[r2SCAN] corundum (alumina), complex of an oxygen vacancy and a substitutional germanium impurity at the aluminum site, overall spin moment 0 μB when the defect charge is -1, 1 μB when it is -2: ΔQ (-1/-2) = 7.22 amu^½ Å, largest single-atom relaxation between charge states -1 and -2 = 0.76 angstrom
[HSE06] O-vacancy defect near the interface between HfO2 and Ge(001), 0.2 Å into the amorphous HfO2 from interface 2, the lower (001) face of Ge against HfO2, at a site bonded to 2 Ge + 1 Hf (remark: one site in one model; one charge is only metastable; includes a wider rearrangement of the stack; a lower structure may be missing; this method missed its lab check; includes rebonding): ΔQ (+2/0) = 39.7 amu^½ Å
[HSE06] silicon (Si), carbon interstitial, overall spin moment 1 μB when the defect charge is +1, 0 μB when it is 0: ΔQ (+1/0) = 0.89 amu^½ Å, largest single-atom relaxation between charge states +1 and 0 = 0.08 angstrom
[HSE06] monoclinic IGZO (InGaZnO4) [P2/m], complex of a substitutional silicon impurity at the gallium site and a substitutional nitrogen impurity at the oxygen site, ordered cations, at the O site with nearest neighbours 2 Ga + 2 Zn (d_avg = 2.03 Å), spin moment 1 μB in the +3 charge state and 0 μB in the +2 charge state (remark: the pair isn't bound at some charges): ΔQ (+3/+2) = 3.93 amu^½ Å, largest single-atom relaxation between charge states +3 and +2 = 0.36 angstrom
[r2SCAN] hexagonal lanthanum oxide, substitutional carbon impurity at the lanthanum site, overall spin moment 1 μB when the defect charge is +2, 0 μB when it is +1 (remark: the same atoms are lower as another defect): ΔQ (+2/+1) = 3.54 amu^½ Å, largest single-atom relaxation between charge states +2 and +1 = 0.25 angstrom
[r2SCAN] 3C-SiC [F-43m], Ru on Si's site, net spin 1 μB at charge +1 and 0 μB at charge 0: ΔQ (+1/0) = 0.45 amu^½ Å, largest single-atom relaxation between charge states +1 and 0 = 0.03 angstrom
[HSE06] gallium nitride (GaN), complex of the gallium self-interstitial and a substitutional phosphorus impurity at the nitrogen site, overall spin moment 1 μB when the defect charge is +2, 0 μB when it is +1 (remark: one charge is never the lowest (negative U)): ΔQ (+2/+1) = 4.14 amu^½ Å, largest single-atom relaxation between charge states +2 and +1 = 0.46 angstrom
[r2SCAN] aluminum nitride (AlN), substitutional molybdenum impurity at the aluminum site, overall spin moment 2 μB when the defect charge is +1, 1 μB when it is 0 (remark: the spin is unsure): ΔQ (+1/0) = 1.90 amu^½ Å, largest single-atom relaxation between charge states +1 and 0 = 0.17 angstrom
[HSE06] β-gallium oxide [C2/m], complex of a gallium vacancy and a substitutional fluorine impurity at the oxygen site, mean bond lengths 1.84 Å to the 4 O neighbours of the Ga site and 1.91 Å to the 3 Ga neighbours of the O site, net magnetization 3 μB at charge +1 and 2 μB at charge 0, metastable configuration of charge +1: ΔQ (+1/0) = 2.69 amu^½ Å, largest single-atom relaxation between charge states +1 and 0 = 0.23 angstrom
[HISS] alpha-quartz silica, boron interstitial, net spin moment: 0 μB for charge +1, 1 μB for charge 0, metastable defect configuration for charge +1 (remark: one charge is never the lowest (negative U)): ΔQ (+1/0) = 3.93 amu^½ Å, largest single-atom relaxation between charge states +1 and 0 = 0.49 angstrom
[r2SCAN] monoclinic hafnium oxide, complex of the lithium interstitial and a substitutional titanium impurity at the hafnium site, overall spin moment 1 μB when the defect charge is +2, 0 μB when it is +1 (remark: the same atoms are lower as another defect; one charge would lose its carrier to a band): ΔQ (+2/+1) = 2.92 amu^½ Å, largest single-atom relaxation between charge states +2 and +1 = 0.25 angstrom
[HSE06] missing oxygen atom near the interface of o-Hf0.5Zr0.5O2(100) on a-Al2O3, at a depth of 3.4 Å in amorphous Al2O3 from interface 1, 3-fold coordinated by Al (remark: one site in one model; the defect moves or rebonds away from this site; a lower structure may be missing; this method missed its lab check; includes rebonding): ΔQ (+2/0) = 10.8 amu^½ Å
[HISS] beta-Si3N4 [P63/m], interstitial O next to interstitial O, net spin 1 μB at charge -1 and 0 μB at charge -2: ΔQ (-1/-2) = 3.05 amu^½ Å, largest single-atom relaxation between charge states -1 and -2 = 0.45 angstrom
[HSE06] zinc-blende SiGe [F-43m], P on Si's site next to a vacancy of Si, an ordered alloy, net spin 2 μB at charge -1 and 1 μB at charge -2 (remark: the same atoms are lower as another defect; the spin is unsure): ΔQ (-1/-2) = 3.31 amu^½ Å, largest single-atom relaxation between charge states -1 and -2 = 0.19 angstrom
[HSE06] O-vacancy defect near the interface between SiO2 and Ge(001), at a depth of 5.3 Å in amorphous SiO2 from interface 2, 2-fold coordinated by Si (remark: one site in one model; one charge is only metastable; this method missed its lab check): ΔQ (+2/+1) = 3.9 amu^½ Å
[HISS] rhombohedral LaAlO3 [R-3c], vacancy of Al, net spin 0 μB at charge -1 and 1 μB at charge -2 (remark: one charge is never the lowest (negative U)): ΔQ (-1/-2) = 6.94 amu^½ Å, largest single-atom relaxation between charge states -1 and -2 = 1.05 angstrom